Calculated properties

When Al3B5N4P4 [Cm] (-1.5% uniaxial strain along [100]) is calculated with PBE+D3(BJ), the lattice constant a is 12.20 Å, the lattice constant b is 2.808 Å, the lattice constant c is 11.15 Å, the density is 2.828 g/cm³, the mean distance to the nearest neighbour is 1.709 Å and the shortest distance from Al to its first shell of neighbours is 1.874 Å.